When Al$_2$NP (P$\bar{6}$m2, No. 187) is calculated with PBE+D3(BJ), the volume is 19.2 Å^3/atom.

We ran rigid-ion Morse (force field) on Mg$_2$O$_6$SiTi (R3, No. 146) (under uniaxial strain of +3% in the [0001] direction) and found that its E$_{strain}$ is 7.261 meV/atom and its stress along the uniaxial loading direction (positive for tension) is 7.798 GPa.

When NaCd (Pmmn) (-1.2% uniaxial strain along [100]) is calculated with DFT (PBEsol), the DOS within ~0.2 eV of E$_F$ is 0.383 states/eV per atom, the E$_{strain}$ is 0.944 meV/atom and the stress along the uniaxial loading direction (positive for tension) is -0.579 GPa.

When ZrTiO4 (Pc) is calculated with DFT (PBEsol), the volume is 10.9 Å^3/atom.

When Ba$_3$O$_7$Ru$_2$ (I4/mmm, No. 139) is calculated with MACE-MPA-0 (machine-learned potential), the elastic constant C$_{44}$ is 47.27 GPa.

When L12 TiPd3 (Pm-3m) is calculated with r2SCAN meta-GGA (remark: doubtful), the DOS within ~0.2 eV of E$_F$ is 0.315 states/eV per atom.

We ran DFT (PBEsol) on AsIn$_3$NSb (P3m1, No. 156) and found that its DOS within ~0.4 eV of E$_F$ is 0.154 states/eV per atom.

When ThAl4C4 (I4/m) is calculated with DFT (PBEsol), the B$_0$ is 170 GPa.